Simulation summary

| compound | symmetry | case | functional | remark | result |
|---|---|---|---|---|---|
| SrAuScSe3 | P2_1/m, no. 11 | electron carriers | HSE06 with spin–orbit coupling | - | S (300 K, doping 1e+18 cm⁻³) -402 μV/K; S (300 K, doping 1e+19 cm⁻³) -222 μV/K; S (300 K, doping 1e+20 cm⁻³) -85 μV/K |
| Y3AgO6 | P-1 | electrons | HSE06 with spin–orbit coupling | - | S (300 K, doping 1e+18 cm⁻³) -594 μV/K; S (300 K, doping 1e+19 cm⁻³) -396 μV/K; S (300 K, doping 1e+20 cm⁻³) -208 μV/K; S (300 K, doping 1e+21 cm⁻³) -69 μV/K |
| BaAl2O(BO3)2 | R32 | electrons | r2SCAN with spin–orbit coupling | - | S (300 K, doping 1e+18 cm⁻³) -415 μV/K; S (300 K, doping 1e+19 cm⁻³) -223 μV/K; S (300 K, doping 1e+20 cm⁻³) -74 μV/K |
| GeNb3S6 | P6_3/mcm, no. 193 | electron carriers | HSE06 with spin–orbit coupling | - | S (300 K, doping 1e+18 cm⁻³) 10 μV/K; S (300 K, doping 1e+19 cm⁻³) 10 μV/K; S (300 K, doping 1e+20 cm⁻³) 11 μV/K; S (300 K, doping 1e+21 cm⁻³) 14 μV/K |
| K3ZnH5 | I4/mcm | electrons | r2SCAN with spin–orbit coupling | - | S (300 K, doping 1e+18 cm⁻³) -572 μV/K; S (300 K, doping 1e+19 cm⁻³) -374 μV/K; S (300 K, doping 1e+20 cm⁻³) -185 μV/K; S (300 K, doping 1e+21 cm⁻³) -51 μV/K |
| ordered inverse spinel Zn2TiO4 | - | valence-band holes | r2SCAN with spin–orbit coupling | - | S (300 K, doping 1e+18 cm⁻³) 728 μV/K; S (300 K, doping 1e+19 cm⁻³) 529 μV/K; S (300 K, doping 1e+20 cm⁻³) 332 μV/K; S (300 K, doping 1e+21 cm⁻³) 140 μV/K |
| C10H16O10Zn | P-1, no. 2 | valence-band holes | r2SCAN with spin–orbit coupling | The holes are so heavy that they may hop rather than move in bands, which the calculation assumes | S (300 K, doping 1e+18 cm⁻³) 682 μV/K; S (300 K, doping 1e+19 cm⁻³) 483 μV/K; S (300 K, doping 1e+20 cm⁻³) 285 μV/K; S (300 K, doping 1e+21 cm⁻³) 95 μV/K |
| Au2SeS | Cm, no. 8 | valence-band holes | HSE06 with spin–orbit coupling | - | S (300 K, doping 1e+18 cm⁻³) 484 μV/K; S (300 K, doping 1e+19 cm⁻³) 292 μV/K; S (300 K, doping 1e+20 cm⁻³) 133 μV/K; S (300 K, doping 1e+21 cm⁻³) 39 μV/K |